Compound & Symmetry & System & Method & Remark & ΔBE(Mo 3d) vs. defect-free bulk [eV] \\
\hline
molybdenite (moly disulfide) & P6$_3$/mmc & O replacing S, 2H polytype, at the measured lattice, charge 0, atom: Mo with 1 O at 2.07 Å and 5 S at 2.39 to 2.41 Å, 2.1 Å from the defect & PBEsol ΔSCF on r2SCAN geometries & such values missed their lab check, which had only other elements & 0.23 \\